Calculated properties

DFT (PBEsol) run on LaYO3 [C2/m] (remark: doubtful: the cell and its end members may not have kept one structure) finished: E_mix (ref. La2O3 and Y2O3, both P-3m1) = 25.10 meV/atom